Calculated properties

r²SCAN gives AlSc$_{4}$C$_{2}$Sb [No. 187] a number of electrons in occupied 3d states per Sc atom of 1.7, a number of electrons in occupied 3p states per Al atom of 2.3, an occupied Al 3p band centre relative to E$_{F}$ of -1.66 eV, a number of electrons in occupied 2p states per C atom of 3.5, an occupied C 2p band centre relative to E$_{F}$ of -2.14 eV and a number of electrons in occupied 5s states per Sb atom of 1.7.